Task: estimate the PBEsol result for RbMgAs (space group P4/nmm).
Answer: elastic constant C13 14.48 GPa, elastic constant C33 33.76 GPa, elastic constant C44 12.29 GPa, Poisson's ratio (Hill average) 0.222, longitudinal speed of sound in a polycrystal 3.673 km/s and transverse speed of sound in a polycrystal 2.195 km/s

Q: What does PBEsol give for Ga4P2AsSb (space group P-4m2)?
A: The elastic constant C13 is 50.21 GPa, the elastic constant C33 is 111.8 GPa, the elastic constant C44 is 52.61 GPa, the Poisson's ratio (Hill average) is 0.247, the Vickers hardness (empirical estimate) is 6.503 GPa and the longitudinal speed of sound in a polycrystal is 5.103 km/s.

Q: What does HISS give for LaHfRh2 (space group P4/mmm)?
A: The elastic constant C13 is 108.6 GPa, the elastic constant C33 is 206.9 GPa, the elastic constant C44 is 22.58 GPa, the Poisson's ratio (Hill average) is 0.396, the longitudinal speed of sound in a polycrystal is 3.968 km/s and the transverse speed of sound in a polycrystal is 1.648 km/s.

Task: estimate the HISS result for LuCuOTe (space group P4/nmm).
Answer: elastic constant C13 49.83 GPa, elastic constant C33 121.9 GPa, elastic constant C44 23.71 GPa, Poisson's ratio (Hill average) 0.306, longitudinal speed of sound in a polycrystal 3.905 km/s and transverse speed of sound in a polycrystal 2.064 km/s

Task: estimate the GAM result for Ca2LaTaSe6 (space group R-3).
Answer: elastic constant C13 32.37 GPa, elastic constant C33 69.54 GPa, elastic constant C44 25.79 GPa, Poisson's ratio (Hill average) 0.286, longitudinal speed of sound in a polycrystal 3.948 km/s and transverse speed of sound in a polycrystal 2.161 km/s

Q: What does PBEsol give for AgAlGeSe4 (space group I-4)?
A: The elastic constant C13 is 31.10 GPa, the elastic constant C33 is 53.63 GPa, the elastic constant C44 is 27.92 GPa, the Poisson's ratio (Hill average) is 0.274, the longitudinal speed of sound in a polycrystal is 3.497 km/s and the transverse speed of sound in a polycrystal is 1.952 km/s.

Q: What does PBEsol give for Zr2NbPd (space group P4/mmm)?
A: The elastic constant C13 is 108.1 GPa, the elastic constant C33 is 187.9 GPa, the elastic constant C44 is 56.81 GPa, the Drude plasma energy (mean over directions) is 4.768 eV, the Drude plasma energy (in the basal plane) is 5.036 eV and the Drude plasma energy (along c) is 4.180 eV.

Task: estimate the PBEsol result for LaGe2TaO8 (space group I-4).
Answer: elastic constant C13 135.4 GPa, elastic constant C33 247.2 GPa, elastic constant C44 43.69 GPa, Poisson's ratio (Hill average) 0.351, longitudinal speed of sound in a polycrystal 6.189 km/s and transverse speed of sound in a polycrystal 2.962 km/s